Calculated properties

We ran DD-PBE0 on HSE06 geometries on a hydrogen interstitial neighboring a strontium dopant on a hafnium site in polar orthorhombic HfO2 (space group Pca21, No. 29) (charge 0, spin 1/2, about C1 symmetry, nucleus: Hf with 7 O at 2.02 to 2.24 Å, 3.1 Å from the atom with the most spin) (remark: this charge is never the stable one; the electron may be partly the host's own; the isotropic part lacks core polarization) and found that its Hf-177 isotropic HFCC is -6.25 MHz and its ¹⁷⁷Hf anisotropic hyperfine parameter b (A∥ = a + 2b) is -0.25 MHz.

When Ga on Hf's site next to Y on Hf's site in HfZrO4 (space group Pc) (polar orthorhombic phase, Hf and Zr in alternate (001) planes, charge -1, spin 1/2, about C1 symmetry, nucleus: Hf with 7 O at 2.05 to 2.24 Å, 3.64 Å from the atom with the most spin) is calculated with hybrid DFT (HSE06) (remark: a lower, rearranged state exists; the isotropic part lacks core polarization), the Hf-177 isotropic HFCC is -8.62 MHz and the ¹⁷⁷Hf anisotropic hyperfine parameter b (A∥ = a + 2b) is 0.30 MHz.